compound, symmetry, system, functional, ΔEf [eV]
Zn5Sc6Si, "Cmmm, No. 65", "neutral missing Sc atom (VSc) (8-fold site), 36-atom cell, from the pure elements", r2SCAN meta-GGA, 2.21